According to r²SCAN+rVV10 shifted to the HSE06 gap, C12H16N2O4 (space group P-1) has a refractive index at 589 nm in a direction 40° from the a axis of 1.53, a refractive index n at 37° from [010] (λ = 589 nm) of 2.07 and a n at 589 nm along the indicatrix axis 17° from the crystallographic c axis of 2.09.